ordered Hf0.6Zr0.4N [C2/m], Nb substitutional on Zr, 1 in 6 | DFT-PBE | lattice constant a: 5.576 Å | lattice constant b: 3.220 Å | lattice constant c: 13.31 Å | mean distance from the doped site to its 6 nearest neighbours: 2.309 Å | change in volume per atom: -0.699 %